underdense amorphous InGaZnO4 of density 5.24 g/cm³, O atom (neighbours Ga at 1.83 Å (which has 4 O), Ga at 1.86 Å (5 O), Zn at 1.95 Å (3 O)), quenched sample no. 3, free of defects, convolved with a 1 eV broadening function, energies calibrated on the observed peak of ZnO
functional: LAK with a full core hole on r2SCAN geometries
remark: not checked against measurements; a learned potential made the glass
O K-edge XANES peak cross-section (only peak): 1.17 Mb